With DFT-PBEsol, we obtain for HfZrTi2O8 (P2, no. 3) an energy relative to the composition-weighted average of ZrTiO4 and HfTiO4 in their P2/c forms of 0.034 meV/atom.